Crystal & System & Theory & Remark & Result \\
\hline
OH-terminated α-cristobalite SiO$_2$(101) with 4.9 OH nm⁻² as single silanols & reaction O-H* + SiMeCl3 → O-SiMeCl2* + HCl (first ligand exchange), 1.63 nm² supercell & transition-state theory on rev-vdW-DF2//r2SCAN+rVV10 & r2SCAN+rVV10 missed its lab check on barriers & log10 of the barrier-crossing rate in s⁻¹ per vacant site from the gas phase at 100 °C and 1 Torr -5.6; log10 of the barrier-crossing rate in s⁻¹ per vacant site from the gas phase at 200 °C and 1 Torr -4.4; log10 of the barrier-crossing rate in s⁻¹ per vacant site from the gas phase at 300 °C and 1 Torr -3.6; log10 of the barrier-crossing rate in s⁻¹ per vacant site from the gas phase at 400 °C and 1 Torr -3.0; log_10 k(100 °C) for barrier crossing by the adsorbed reactant (k in s⁻¹) 0.5; log_10 k(200 °C) for barrier crossing by the adsorbed reactant (k in s⁻¹) 2.8 \\
Si(100)-(2×1) with a monolayer of hydrogen (one H on every dimerized Si) & reaction Si-H* + TaCl5 → Si-TaCl4* + HCl (ligand exchange on a hydrogen-ended surface), 1.18 nm² supercell & transition-state theory on HSE06-D3(BJ)//r2SCAN+rVV10 with a ωB97M-V cluster correction & not checked against measurements & log10 of the barrier-crossing rate in s⁻¹ per vacant site from the gas phase at 100 °C and 1 Torr -6.0; log10 of the barrier-crossing rate in s⁻¹ per vacant site from the gas phase at 200 °C and 1 Torr -4.5; log10 of the barrier-crossing rate in s⁻¹ per vacant site from the gas phase at 300 °C and 1 Torr -3.5; log10 of the barrier-crossing rate in s⁻¹ per vacant site from the gas phase at 400 °C and 1 Torr -2.8; log_10 k(100 °C) for barrier crossing by the adsorbed reactant (k in s⁻¹) -5.7; log_10 k(200 °C) for barrier crossing by the adsorbed reactant (k in s⁻¹) -1.8 \\
H/Si(001)-(2×1) & reaction Si3H8(g) + H* → Si2H5* + SiH4(g) (exchange with a surface group; the molecule's Si atom gives one of its own H atoms to the leaving group, and takes the surface's) at a surface Ge atom next to Ge, 2.36 nm² surface cell & transition-state theory on r2SCAN+rVV10 & not checked against measurements & log10 r (r in s⁻¹ per free site), from the gas phase at 1 Torr and 400 °C -9.7; log10 r (r in s⁻¹ per free site), from the gas phase at 1 Torr and 600 °C -7.2; log10 r (r in s⁻¹ per free site), from the gas phase at 1 Torr and 800 °C -5.6; log10 r (r in s⁻¹ per free site), from the gas phase at 1 Torr and 1000 °C -4.5; base-10 logarithm of the rate constant (s⁻¹) at 400 °C, with the adsorbed state as the initial state -0.6; base-10 logarithm of the rate constant (s⁻¹) at 600 °C, with the adsorbed state as the initial state 2.4 \\
β-Si$_3$N$_4$(0001) with mixed NH$_2$ (6.0 per nm²) and NH (6.0 per nm²) termination & reaction N-AlMe(OiPr)* + NH3 → N-Al(NH2)(OiPr)* + CH4 (co-reactant's ligand exchange; following N-H* + AlMe2(OiPr) → N-AlMe(OiPr)* + CH4; the grafted Al is bonded to one N and two NH2 of the surface), 1.50 nm² surface cell & transition-state theory on HSE06-D3(BJ)//r2SCAN+rVV10 & r2SCAN+rVV10 missed its lab check on barriers; a lower path may exist & log10 r (r in s⁻¹ per free site), from the gas phase at 1 Torr and 100 °C -6.7; log10 r (r in s⁻¹ per free site), from the gas phase at 1 Torr and 200 °C -4.6; log10 r (r in s⁻¹ per free site), from the gas phase at 1 Torr and 300 °C -3.2; log10 r (r in s⁻¹ per free site), from the gas phase at 1 Torr and 400 °C -2.2; base-10 logarithm of the rate constant (s⁻¹) at 100 °C, with the adsorbed state as the initial state -1.3; base-10 logarithm of the rate constant (s⁻¹) at 200 °C, with the adsorbed state as the initial state 1.6 \\
clean germanium (001) 2×1 surface under an equibiaxial in-plane strain of +1.5% & reaction Ge2H6(g) → GeH3* + GeH3* (dissociative adsorption; the two halves go to the two atoms of one dimer) at whichever two nearby dimer atoms give the lowest path (bare Ge and bare Ge), 2.64 nm² surface cell & transition-state theory on RPBE//r2SCAN+rVV10 & r2SCAN+rVV10 missed its lab check on barriers; a lower path may exist & log10 r (r in s⁻¹ per free site), from the gas phase at 1 Torr and 300 °C -7.8; log10 r (r in s⁻¹ per free site), from the gas phase at 1 Torr and 400 °C -6.3; log10 r (r in s⁻¹ per free site), from the gas phase at 1 Torr and 500 °C -5.2 \\
non-crystalline Si$_2$N$_2$O with functional groups at areal densities of 1.7 nm⁻² (NH$_2$), 3.4 nm⁻² (OH) and 3.4 nm⁻² (NH) & etch step (*NH)2(*O)Si(OH) + HF(g) → (*NH)(*O)SiF(OH) + *NH2 (HF breaking the Si-N back bond, with a neighbouring group of the surface as the proton's relay), reacting Si: initial d(Si-O) = 1.62, 1.66 Å, d(Si-N) = 1.70, 1.73 Å, 1.70 Å bond broken, 1.18 nm² supercell & transition-state theory on RPBE//r2SCAN+rVV10 & r2SCAN+rVV10 missed its lab check on barriers; a higher saddle may lie on the way; its edge-sharing tetrahedra may be unusually reactive; one patch of a glass that a learned potential made; one site of one small amorphous model; the surface is metastable, as it has a lower form & log₁₀ of the barrier-crossing rate (s⁻¹ per free site) from the gas phase at 250 °C and 1 Torr -7.9; log₁₀ of the barrier-crossing rate (s⁻¹ per free site) from the gas phase at 600 °C and 1 Torr -3.8; log10 of the forward rate constant (s⁻¹) at 25 °C, starting from the adsorbed reactant -11.9; log10 of the forward rate constant (s⁻¹) at 250 °C, starting from the adsorbed reactant -1.4; log10 of the forward rate constant (s⁻¹) at 600 °C, starting from the adsorbed reactant 4.1 \\